compound, symmetry, theory, V/N [A^3/atom]
Na4Cu2S3, "Cm, No. 8", DFT-r2SCAN, 23
TmOBr, "P4/mmm, No. 123", DFT-r2SCAN, 22
LiTa3OsB5, "P-1, No. 2", DFT-PBE, 11
ZrSnSe2S, Pnma, HSE06+D3, 25
Pb2InNbO6, "P21/c, No. 14", DFT-r2SCAN, 14
KBa2InS4, "Cmc21, No. 36", r²SCAN+rVV10, 28
MnFe4CoSi2, "R3m, No. 160", DFT-r2SCAN, 11
OsAsSe, "P213, No. 198", DFT-PBE, 18
V2WB4, "Immm, No. 71", DFT-PBE, 9
SrLaTcN4, "P21, No. 4", r²SCAN+rVV10, 17
Fe2OCl4, "C2/m, No. 12", r²SCAN+rVV10, 26
NiMnN2, "R-3m, No. 166", DFT-r2SCAN, 9